{"compound": "trigonal Ag6SbO6", "space_group": "P-31c", "method": "DFT (r2SCAN)", "density of states at the Fermi energy [per eV per atom]": 0.34}
{"compound": "Ti4Ni15Sb", "space_group": "P4/mmm", "method": "DFT (r2SCAN)", "density of states at the Fermi energy [per eV per atom]": 0.34}
{"compound": "trigonal Hf6ON2", "space_group": "P-31m", "method": "DFT (r2SCAN)", "density of states at the Fermi energy [per eV per atom]": 0.65}
{"compound": "Ba5Al2Sn5", "space_group": "C2/m", "method": "DFT (r2SCAN)", "density of states at the Fermi energy [per eV per atom]": 0.40}
{"compound": "CaYGa2", "space_group": "P4/mmm", "method": "DFT (r2SCAN)", "density of states at the Fermi energy [per eV per atom]": 0.47}
{"compound": "Mg3Zn5Ga6", "space_group": "Pmmn", "method": "DFT (r2SCAN)", "density of states at the Fermi energy [per eV per atom]": 0.28}
{"compound": "rhombohedral Sr2LaNi9", "space_group": "R-3m", "method": "DFT (r2SCAN)", "density of states at the Fermi energy [per eV per atom]": 0.61}
{"compound": "orthorhombic YSc5Ir6", "space_group": "Cmmm", "method": "DFT (r2SCAN)", "density of states at the Fermi energy [per eV per atom]": 0.27}
{"compound": "monoclinic Zr2NiRh", "space_group": "P21/m", "method": "DFT (r2SCAN)", "density of states at the Fermi energy [per eV per atom]": 0.76}
{"compound": "monoclinic Co3AlO6", "space_group": "C2/m", "method": "r2SCAN+U", "density of states at the Fermi energy [per eV per atom]": 0.13}
{"compound": "tetragonal BaZn2Ga6", "space_group": "P4/mmm", "method": "DFT (r2SCAN)", "density of states at the Fermi energy [per eV per atom]": 0.30}
{"compound": "tetragonal LaSeS", "space_group": "I4/mmm", "method": "DFT (r2SCAN)", "density of states at the Fermi energy [per eV per atom]": 0.17}
{"compound": "tetragonal TiRhPtGa", "space_group": "I-4m2", "method": "DFT (r2SCAN)", "density of states at the Fermi energy [per eV per atom]": 0.21}
{"compound": "monoclinic BaPdPtBi2", "space_group": "P21/m", "method": "r2SCAN+rVV10", "density of states at the Fermi energy [per eV per atom]": 0.48}
{"compound": "orthorhombic Sc2ZrFeCu2Al3", "space_group": "Amm2", "method": "DFT (r2SCAN)", "density of states at the Fermi energy [per eV per atom]": 0.66}
{"compound": "monoclinic IrSnAs", "space_group": "P21/c", "method": "DFT (r2SCAN)", "density of states at the Fermi energy [per eV per atom]": 0.38}
{"compound": "orthorhombic TiCu6Zn5", "space_group": "Cmmm", "method": "DFT (r2SCAN)", "density of states at the Fermi energy [per eV per atom]": 0.30}
{"compound": "tetragonal LaScPt2Zn", "space_group": "I-4m2", "method": "DFT (r2SCAN)", "density of states at the Fermi energy [per eV per atom]": 0.75}
{"compound": "orthorhombic Ba2Sn2Bi", "space_group": "Cmmm", "method": "r2SCAN+rVV10", "density of states at the Fermi energy [per eV per atom]": 0.32}
{"compound": "Y4Fe3In16", "space_group": "P4/mmm", "method": "DFT (r2SCAN)", "density of states at the Fermi energy [per eV per atom]": 0.40}
{"compound": "orthorhombic BaIrIn4", "space_group": "Pmma", "method": "DFT (r2SCAN)", "density of states at the Fermi energy [per eV per atom]": 0.29}
{"compound": "orthorhombic Ti12Al3Ge", "space_group": "Pmmm", "method": "DFT (r2SCAN)", "density of states at the Fermi energy [per eV per atom]": 0.98}
{"compound": "Zr6PdPt", "space_group": "I4/mmm", "method": "DFT (r2SCAN)", "density of states at the Fermi energy [per eV per atom]": 0.72}
{"compound": "tetragonal Cu7Ag", "space_group": "I4/mmm", "method": "DFT (r2SCAN)", "density of states at the Fermi energy [per eV per atom]": 0.27}